Within transition-state theory on ωB97M-V//r2SCAN+rVV10, H2 adsorbed on amorphous HfO2 (6.7 OH per nm²) that has undergone O-H* + MoOF4 → O-MoOF3* + HF (A = 1.19 nm², P = 10 Pa) (remark: not checked against measurements; one patch of a glass that a learned potential made; the precursor's own reaction is doubtful) is found to have a base-10 logarithm of the equilibrium fractional coverage of the intact adsorbate at 250 °C, without reactions of -7.8.
(diisopropylamino)silane adsorbed on a full inhibitor layer of aniline (bound by aniline → C6H6N* + ½ H2; 2.7 per nm²) on clean tungsten (110) surface (A = 1.48 nm², P = 10 Pa) was studied in transition-state theory on optB88-vdW//r2SCAN+rVV10 (remark: not checked against measurements; the inhibitors move aside, over an unknown barrier; with estimated vibrations), where its base-10 logarithm of the equilibrium fractional coverage of the intact adsorbate at 250 °C, without reactions equals -0.3.
Dicarbonyl(cyclopentadienyl)cobalt adsorbed on a full inhibitor layer of bis(dimethylamino)dimethylsilane (bound by SiMe2(NMe2)2 + H* → SiC4H12N* + C2H7N; 2.1 per nm²), less one molecule per cell, on a-SiO2 with a surface OH coverage of 4.1 per nm² (A = 1.45 nm², P = 10 Pa) was studied in transition-state theory on optB88-vdW//r2SCAN+rVV10 (remark: not checked against measurements; one patch of a glass that a learned potential made; the reference layer relaxed to a lower form; the slab has a lower form; with estimated vibrations), where its base-10 logarithm of the equilibrium fractional coverage of the intact adsorbate at 250 °C, without reactions equals -5.6.
H2O adsorbed on a full inhibitor layer of diethyl sulfide (bound by Et2S → C4H9S* + ½ H2; 2.7 per nm²) on clean copper (111) surface (A = 1.48 nm², P = 10 Pa) was studied in transition-state theory on r2SCAN+rVV10 (remark: this method missed its lab check on layers' densities and losses), where its base-10 logarithm of the equilibrium fractional coverage of the intact adsorbate at 250 °C, without reactions equals -7.3.